Computed values

r²SCAN gives MgCrON (P4/mmm) a shear modulus μ of 155 GPa, an E of 371 GPa, a ν of 0.19, a calculated density of 4.78 g/cm^3, a bulk modulus B of 201 GPa and a universal anisotropy index (5G_V/GR + KV/KR − 6) of 0.24.

r²SCAN predicts that tetragonal Ti4FeIr (P4/mmm, #123) has a ħω_p (intraband, unscreened) of 3.73 eV, a smallest principal Drude plasma energy ħω_p of 2.87 eV, a lowest plasmon excitation energy of 10.57 eV, a percentage of solar radiation absorbed by an opaque slab of 42 %, a daylight transmission at 10 nm thickness of 14 % and a hyperbolic window width of 0.00 eV.

r²SCAN+rVV10 predicts that trigonal AcSiI (P-3m1, #164) has a D(EF) with spin-orbit interaction of 0.31 per eV per atom.

r²SCAN shifted to the HSE06 gap+SOC predicts that monoclinic ordered BiGa0.5Al0.5O3 (P21/c, #14) has a n (E ∥ b, λ = 589 nm) of 2.60, a n(589 nm) at 16° from the a axis of 2.66 and a principal index of refraction at λ = 589 nm with vibration direction 51° from c of 2.66.

r²SCAN+rVV10 shifted to the HSE06 gap gives CuInAt4 (I-4) an ordinary-ray index of refraction at a wavelength of 589 nm of 2.84 and a refractive index n in the crystallographic c direction at λ = 589 nm of 2.88.

GW (G₀W₀@r²SCAN) gives tetragonal ordered BeGe0.5Si0.5As2 (I-4, #82) a theoretical bandgap of 1.6 eV.

r²SCAN+U+rVV10 gives hexagonal Cs2CrCl6 (P63mc, #186) a magnetization of 0.092 T.

r²SCAN predicts that hexagonal HfTiCSe (P63mc, #186) has a λ at the reflectance dip of 440 nm and a dip reflectance of 30 %.